Computed values

We ran r2SCAN+rVV10 on La₃CoSb in #221 and found that its unscreened plasma energy of free electrons is 2.83 eV, its lowest plasmon is 9.86 eV, its sunlight absorbed by an opaque piece is 47 %, its daylight through a 10 nm film is 33 % and its mean interband ε2 from 800 to 2500 nm is 32.
We ran DFT (r2SCAN) on Ni₈Pt in #139 and found that its plasma frequency is 6.38 eV, its rms Fermi velocity is 3.84 ×10⁵ m/s, its resistivity times mean free path is 6.16 ×10⁻¹⁶ Ω m², its lowest plasma frequency is 6.12 eV, its highest plasma frequency is 6.50 eV and its resistivity times mean free path along best axis is 6.05 ×10⁻¹⁶ Ω m².